{"compound": "CuBiOTe", "space_group": "P4/nmm", "system": "ε = +1.5% along [100], all other strain components zero", "method": "GGA-PBEsol", "D(E) averaged from about 0.2 eV below to about 0.2 eV above E_F [states/eV per atom]": 0.108, "energy relative to the unstrained structure [meV per atom]": 1.727, "uniaxial stress (tension positive) [GPa]": 1.929}